crystal & symmetry & theory & result \\
\hline
Gd$_3$AlO$_6$ & Cmc2$_1$, No. 36 & r2SCAN & average Bader volume of Gd 14.5 Å3; average Bader volume of Al 3.7 Å3; average Bader volume of O 14.9 Å3 \\
CaGa$_2$O(BO$_3$)$_2$ & R32, No. 155 & r2SCAN & electron effective mass 0.57 m_e \\
C$_{18}$H$_{15}$F$_4$IrNO & P$\bar{1}$, No. 2 & r2SCAN+rVV10 & electron occupation of the 2p subshell per nitrogen atom 3.5; occupied N 2p band centre relative to the VBM -4.53 eV; electron occupation of the 1s subshell per hydrogen atom 0.7; occupied H 1s band centre relative to the VBM -5.82 eV; electron occupation of the 5d subshell per iridium atom 7.5; occupied Ir 5d band centre relative to the VBM -3.07 eV \\
Sr$_2$Ca$_6$IrPd & Fm$\bar{3}$m, No. 225 & r2SCAN & magnetic moment at the Sr site 0.13 μ_B; magnetic moment at the Ir site 0.14 μ_B; magnetic moment at the Pd site 0.06 μ_B \\
KTl2UBr6 & R3 & r2SCAN+U & DOS effective mass m$_d$* of the conduction band 3.9 m_e; effective density of states at the conduction band edge at 300 K 1.9e+20 cm⁻³; energy separation to the next conduction band of the same spin 0.05 eV; separation between the spin-up and spin-down conduction band minima 0.12 eV; DOS effective mass m*$_{DOS}$ (holes) 19 m_e; valence band effective density of states N$_v$ at 300 K 2e+21 cm⁻³ \\
Sb$_3$O$_2$S$_3$ & I4/mmm, No. 139 & r2SCAN+rVV10 & interband imaginary permittivity ε″ at 3 eV 8.4; interband imaginary permittivity ε″ at 5 eV 12 \\
ScCuIn$_5$ & P4/mmm, No. 123 & r2SCAN & volume per atom 22.1 Å3/atom \\
Ba3In2NpO9 & P-3m1 & r2SCAN+U & energy above the ground-state hull 0.0 meV per atom; ρ 7.37 g/cc \\